DFT results

With HSE06-D3//r2SCAN+rVV10, we obtain for Mo(CO)6 adsorbate on a bare m-WO3(001) slab (molecular adsorption, coverage 0.92 nm⁻²) (remark: not checked against measurements) an adsorption energy E_ads (negative = exothermic) of -0.94 eV. With one-shot HSE06 on r2SCAN+rVV10 orbitals and geometries, we obtain for an m-ZrO2 (-101) slab in vacuum (P21/c, 8 cation layers) (1×2 surface cell, no adsorbates) (remark: not checked against measurements) a specific surface energy (mean of both faces) of 1.4 J/m2 and a total energy relative to the bulk m-phase (P21/c) of 376.2 meV per cation. With LAK on r2SCAN geometries, we obtain for an O atom (of a hydroxyl; neighbours In at 2.20 Å (which has 5 O), In at 2.27 Å (6 O), In at 2.42 Å (6 O); H at 0.970 Å; 0.97 Å from the defect) at interstitial H (charge +1; as a hydroxyl; nearest metals In at 2.6 Å, In at 2.7 Å, In at 2.7 Å, Zn at 2.8 Å and Ga at 3.2 Å) in a-InGaZnO (In:Ga:Zn = 2:1:1) (remark: such values missed their lab check; a learned potential made the glass) a nuclear quadrupole coupling constant C_Q of ¹⁷O of -6.51 MHz and an electric field gradient asymmetry parameter of 0.74. Calculations on the gas-phase dissociative electron attachment e⁻ + AlCl(OSiMe3) → AlCl + OSiMe3⁻ with ωB97M-V//ωB97X-D3(BJ) (remark: not checked against measurements) yield a thermodynamic energy threshold E_thr at 0 K of 0.58 eV. Calculations on Ga(OH)2(H2O)–AsH2 + H3O⁺(aq) (Ga–As acid hydrolysis, GaAs cluster model) (1 further explicit water, etchant at 1 mol/L, hydrolysis) with r2SCAN-D4/SMD//B3LYP-D4 (remark: this method missed its lab check; the change with temperature is unreliable; the metal has fewer neighbors than in many solids, so may react far more easily than its film; the metal may hold too few waters; with so few waters the separated reactants lie too high, so the etchant seems too reactive; ωB97M-V's barriers on metals are below measured ones) yield a log10(k_Eyring/s⁻¹) per bond at 80 °C with 1 mol/L etchant of 3.9 and a log10(k_Eyring/s⁻¹) per bond at 160 °C with 1 mol/L etchant of 5.7. Calculations on gaseous FeO (name: iron monoxide) with B2GP-PLYP-D3(BJ)//ωB97X-D3(BJ) (remark: this method's mean absolute error is over its lab check's limit; the double hybrid and the other functionals disagree) yield an adiabatic IE of 7.89 eV. With HSE06 on r2SCAN geometries, we obtain for an O atom (of a hydroxyl; neighbours Ga at 1.83 Å (which has 4 O), Zn at 2.00 Å (4 O); H at 1.035 Å; 1.04 Å from the defect) at interstitial H (charge +1; as a hydroxyl; nearest metals Ga at 2.3 Å, Zn at 2.3 Å, Ga at 2.4 Å, Ga at 2.6 Å and Zn at 2.8 Å) in amorphous Ga-Zn-O with Ga:Zn = 1:1 (remark: such values missed their lab check; a learned potential made the glass) a nuclear quadrupole coupling constant C_Q of ¹⁷O of 4.31 MHz and an electric field gradient asymmetry parameter of 0.65. Calculations on the gas-phase reaction PH2(OtBu) → PH + tBuOH with PBE0-D3(BJ) yield an absolute value of the TS imaginary frequency of 1497 1/cm, a length of the P-H bond being cleaved at the first-order saddle point of 1.615 angstrom, a length of the P-O bond being cleaved at the first-order saddle point of 1.901 angstrom and an O-H distance of the forming bond at the TS of 1.187 angstrom. Calculations on the reaction Al(C2H5)2(MeCp)* → Al(C2H5)2* + (MeCp)* on Al/Sc-terminated Al3Sc(111) with harmonic transition-state theory on RPBE//rev-vdW-DF2 yield a log10 of the rate constant of the forward reaction in s⁻¹ at 200 °C of 11.7, a log10 of the rate constant of the forward reaction in s⁻¹ at 300 °C of 11.9, a log10 of the rate constant of the forward reaction in s⁻¹ at 400 °C of 12.0, a log10 k_b (s⁻¹ per site, unit coverages) at 300 °C of 1.8 and a log₁₀ of the surface reaction probability per collision from the gas phase at 300 °C of -7.9. Calculations on the reaction N-SiH(NMe2)2* + NH3 → N-SiH(NH2)(NMe2)* + HNMe2 (co-reactant's ligand exchange; following N-H* + SiH(NMe2)3 → N-SiH(NMe2)2* + HNMe2; the grafted Si is bonded to one NH of the surface) on β-Si3N4(0001) surface with 6.0 NH2/nm² and 6.0 NH/nm² (periodic surface cell, 1.50 nm²) with HSE06-D3(BJ)//r2SCAN+rVV10 (remark: r2SCAN+rVV10 missed its lab check on barriers) yield an activation energy from the adsorbed state of 1.67 eV, an E_TS relative to separated reactants of 1.30 eV and an energy barrier of the reverse surface reaction, from adsorbed products of 1.52 eV. Calculations on NO adsorbed on bare NiAl(110) (coverage 1.08 per nm², intact) with RPBE yield a shortest N-Ni bond length between adsorbate and surface of 1.92 angstrom. With DFT (r2SCAN), we obtain for an O atom (neighbours Ga at 1.90 Å (which has 4 O), In at 2.14 Å (5 O), In at 2.19 Å (6 O); 3.43 Å from the defect) at an O vacancy (charge +1; the missing O was bonded to 1 In, 1 Ga and 2 Zn; nearest metals Ga at 1.9 Å, Zn at 2.2 Å, Zn at 2.2 Å, In at 2.4 Å and In at 3.5 Å) in amorphous In-Ga-Zn oxide (In:Ga:Zn = 3:2:1) (remark: a learned potential made the glass; it may ionize in a larger cell; this form is never the stable one in HSE06) a spin-up minus spin-down s-electron count in the atomic PAW sphere of 0.008 electrons and a n_p↑ − n_p↓ within the atomic PAW sphere of 0.072 electrons.